Calculated properties

## SiGe (110) [F4̄3m] on a SnO (001) [P4/nmm] substrate
r2SCAN+rVV10 results
interfacial work of separation: 0.763 J m-2
shortest distance across the interface: 2.60 Å
interface dipole barrier: 0.779 eV